First-principles data

crystal & space group & case & theory & result \\
\hline
hexagonal boron monoarsenide & P6$_{3}$/mmc & +3% biaxial strain in the (0001) plane & GFN1-xTB (tight binding) & strain energy per atom 47.51 meV per atom; average of the two in-plane principal stresses (tension taken as positive) 13.57 GPa \\
Cd2HgSTe2 & Imm2 & +1.6% uniaxial strain along [001], other dimensions held & LDA & strain energy per atom 1.418 meV per atom; σ$_{uniaxial}$ (tensile > 0) 0.933 GPa \\
natroxalate (NaCO2) & - & +0.5% uniaxial strain along [010] & PBEsol & strain energy per atom 0.047 meV per atom; σ$_{uniaxial}$ (tensile > 0) 0.387 GPa \\
antimony(III) iodide & - & sheet, +1.6% biaxial strain in its plane & PBEsol & strain energy per atom 1.246 meV per atom; mean in-plane 2D stress (positive = tensile) 0.243 N/m \\
monoclinic Eu1 O2 Sr1 & P2/m & +3.6% uniaxial strain along [001] & PET-OMat-S (machine-learned potential) & strain energy per atom 9.345 meV per atom; σ$_{uniaxial}$ (tensile > 0) 4.833 GPa \\
rhombohedral As2 Cu4 Sr1 & R-3m & -1% biaxial strain in the (0001) plane & MACE-MPA-0 (machine-learned potential) & strain energy per atom 2.084 meV per atom; average of the two in-plane principal stresses (tension taken as positive) -1.962 GPa \\
tetragonal Cd4 Se5 Zn1 & I-4m2 & +1.6% uniaxial strain along [001] & Stillinger-Weber (force field) & strain energy per atom 1.371 meV per atom; σ$_{uniaxial}$ (tensile > 0) 1.042 GPa \\
monoclinic Mo1 O6 W1 & P2$_{1}$/m & -1% biaxial strain in the (001) plane & SevenNet-0 (machine-learned potential) & strain energy per atom 1.903 meV per atom; average of the two in-plane principal stresses (tension taken as positive) -2.145 GPa \\